Formula  System  Method  Remark  Result
amorphous indium gallium zinc oxide with an atomic ratio of In:Ga:Zn = 2:2:1  O atom (of a hydroxyl; neighbours In at 2.15 Å (which has 5 O), In at 2.22 Å (7 O); H at 0.980 Å; 0.98 Å from the defect) at interstitial H (charge -1; as a hydroxyl; nearest metals Zn at 2.4 Å, In at 2.7 Å, In at 2.8 Å, Ga at 2.9 Å and In at 3.1 Å)  HSE06 ΔSCF on r2SCAN geometries  a learned potential made the glass; metals trap two of the electrons, and in HSE06 such forms are almost never as stable as charge +1; without the cell's charged background, about 0.2 eV higher per unit of positive charge  O 1s core-level shift (CLS) from the mean O binding energy in the pristine film 0.46 eV
an isolated pair of neutral Ni and La atoms  lowest electronic state found, relative to the separate atoms  scalar-relativistic CCSD(T)  not checked against measurements; less sure, as one determinant describes the pair poorly  pair interaction energy at an interatomic distance of 1.1 Å 85.15 eV; pair interaction energy at an interatomic distance of 1.2 Å 51.22 eV